Calculated properties

[PBEsol] chromium at the coincidence-lattice interface of rhodium (111) with the oxygen-terminated (0001) face of α-quartz SiO2, one solute atom per 0.81 nm², matched at 13:4 surface cells, rotated by 13.9°, SiO2 strained by -1.5% and -1.5% (remark: not checked against measurements; an idealized interface, with no sites tried inside the SiO2): segregation energy from a substitutional site in bulk Rh (negative if bound) (most stable site) = -1.68 eV